- In3AlN4 (Pm, no. 6), (001)-plane biaxial strain: +3%, cell clamped out of plane: HSE06@PBE calculated Eg (direct) 1.101 eV
- In2GaSe2S, two-dimensional crystal, εxx = +1.5%, other strain components zero, x ∥ shortest lattice vector: HSE06@PBE calculated Eg (direct) 2.385 eV